Calculated properties

GaN(0001) surface with spectator H adatoms away from the reaction site, reaction GaCH3(g) + NH2* → NH(GaH(CH3))* (insertion in a surface bond) at a surface Ga atom, three-quarters of the surface atoms H-terminated, an adjacent Ga among them, A = 1.05 nm² per cell; RPBE//r²SCAN+rVV10 (remark: not checked against measurements; a higher saddle may lie on the way; the surface rearranged as it relaxed); ΔE‡ (from the adsorbed state) 2.35 eV; TS energy vs. separated reactants 0.26 eV; Ea,rev 1.47 eV
Si(100)-(2×1), with one Cl on each dimer atom, etch step (*Si)2(*SiCl)Si• + SF6(g) → (*Si)2(*SiCl)SiF + SF5(g) (the dangling bond taking F from SF6), 1.18 nm² cell; HSE06-D3(BJ)//r²SCAN+rVV10 with a ωB97M-V cluster correction (remark: r2SCAN+rVV10 missed its lab check on barriers; semilocal DFT tends to lower or remove radicals' barriers); barrier height ΔE‡ above the adsorbed pre-reaction complex 0.76 eV; ETS (relative to separated reactants) 0.55 eV; reverse barrier from the adsorbed products 2.16 eV; overall activation barrier including desorption (largest uphill energy difference from any state to a later one) 0.76 eV